{"compound": "Li2MgCdHfO5", "space_group": "C2, monoclinic", "method": "DD-r2SCANH with spin-orbit coupling", "theoretical Eg [eV]": 6.06}
{"compound": "NaLaFeTcO6", "space_group": "P2_1/m, monoclinic", "method": "r2SCAN+U", "theoretical Eg [eV]": 0.00}
{"compound": "Sc2SnO5", "space_group": "Cmc2_1, orthorhombic", "method": "r2SCAN+rVV10", "theoretical Eg [eV]": 4.12}
{"compound": "MnAl2Sn", "space_group": "P4/nmm, tetragonal", "method": "r2SCAN", "theoretical Eg [eV]": 0.00}
{"compound": "CuCd2O3", "space_group": "C2/c", "method": "r2SCAN+U", "theoretical Eg [eV]": 0.54}
{"compound": "WFe2 Laves phase", "method": "r2SCAN", "theoretical Eg [eV]": 0.00}
{"compound": "CuAlW2N4", "space_group": "Pnnm, orthorhombic", "method": "HSE06", "theoretical Eg [eV]": 1.58}
{"compound": "Ag3ZrNbS5", "space_group": "P3, trigonal", "method": "r2SCAN+rVV10", "theoretical Eg [eV]": 0.00}